{"compound": "reaction Rh(EtCp)* + O* → Rh(cyclo[C(CHCH3)CHCHCHCH])* + OH* on Rh(100)", "method": "harmonic transition-state theory on optB88-vdW//rev-vdW-DF2", "remark": "the same calculation in rev-vdW-DF2 missed its lab check on barriers; an adsorbate's ring lies on the surface, and has nearly left its metal; the barrier may be too low, as DFT didn't follow the whole path", "common logarithm of the rate constant of the back reaction in s⁻¹ per site, at 300 °C and unit coverages": 1.2}
{"compound": "Si₃H₈* scission to SiH₃SiHSiH₃* + H* over Ni-terminated δ-phase Ni₂Si (100) (lattice axes b < a < c) carrying 2.9 preadsorbed CH₂CHCH₂ per nm²", "system": "surface cell area 1.05 nm²", "method": "harmonic transition-state theory on rev-vdW-DF2", "remark": "this method missed its lab check on clean surfaces' barriers; the layer rearranges into a higher form than its reference, and a lower one may exist; an adsorbate has partly split; an adsorbed state may be short-lived", "common logarithm of the rate constant of the back reaction in s⁻¹ per site, at 300 °C and unit coverages": 9.8}